First-principles data

cubic double perovskite Ba$_{2}$ZnWO$_{6}$, vanadium incorporated on the W sublattice, 1 in 4; PBEsol (remark: doubtful); net spin magnetic moment per cell 0.999 μB